H/InP(110) with 12.2 H atoms nm⁻² adsorbed on the originally clean surface, cell area 1.47 nm²; r2SCAN+rVV10 (remark: a rebuilt layer, which a real surface needn't reach); average Bader charge, before surface modification, on surface In atoms that receive 1 added H: 0.88 e; mean net atomic charge (Bader) after modification, surface In with 1 added H neighbors: 1.00 e; dbb(In–P), mean over intact back bonds, before modification, surface In bonded to 1 added H: 2.522 Å; mean In–P back-bond length after modification, intact back bonds of surface In bonded to 1 added H: 2.561 Å
β-Si3N4(0001) terminated by 6.0 NH2 and 6.0 NH per nm², after substitution of 2.0 NH2 per nm² by F, cell area 1.50 nm²; r2SCAN+rVV10; average Bader charge, before surface modification, on surface Si atoms that receive 1 added F: 3.22 e; mean net atomic charge (Bader) after modification, surface Si with 1 added F neighbors: 3.26 e; dbb(Si–N), mean over intact back bonds, before modification, surface Si bonded to 1 added F: 1.723 Å; mean Si–N back-bond length after modification, intact back bonds of surface Si bonded to 1 added F: 1.709 Å